Calculated properties

Ca2Pd3AuSi4 (P-4m2) by HSE12s -> density of states within about 0.4 eV of the Fermi level 0.379 states/eV per atom
Nb2Mn3Pt (P63/mmc), Pd substituting for Pt, 1 in 6 by HISS (remark: doubtful: it relaxed to a cell whose proportions differ from the given one's by over 8%) -> density of states within about 0.4 eV of the Fermi level 0.488 states/eV per atom
Ti2Pd9Al (P4/mmm), Pb substituting for Al, 1 in 4 by mBEEF -> density of states within about 0.4 eV of the Fermi level 0.431 states/eV per atom
TiRh5Zn2 (I4/mmm, No. 139) by PBEsol -> density of states within about 0.4 eV of the Fermi level 0.652 states/eV per atom
Heusler Co2MnGa (Fm-3m, No. 225) by r2SCAN -> density of states within about 0.4 eV of the Fermi level 0.784 states/eV per atom, spin polarisation near the Fermi level 8.88 %, largest spin moment on one atom 3.016 μB [experimental value: ordered moment 3 μB (L21, for Mn)]
Ca5MgGa2 (Fmmm, No. 69) by HSE06 -> density of states within about 0.4 eV of the Fermi level 0.676 states/eV per atom
MgHfZr6 (P4/mmm, No. 123) by HSE06 -> density of states within about 0.4 eV of the Fermi level 0.944 states/eV per atom
Ta2W3S5Se5 (Cm, No. 8), Se-site Te (Te_Se) (site 1 of 5), 1 in every 15 substituted by rVV10 -> density of states within about 0.4 eV of the Fermi level 0.285 states/eV per atom